First-principles data

compound & space group & case & theory & vibrational energy ħω of B in the fixed host (lower of two modes across the path) [meV] & vibrational energy ħω of B in the fixed host (higher of two modes across the path) [meV] \\
\hline
Nb & Im-3m & boron diffusing interstitially, B in 4-fold Nb coordination at the rate-determining saddle point for three-dimensional diffusion & r2SCAN & 78 & 78 \\
TaSi2 & P6_222 & boron diffusing interstitially, highest saddle point along the three-dimensional migration path, B adjacent to 1 Si and 1 Ta & r2SCAN & 51 & 131 \\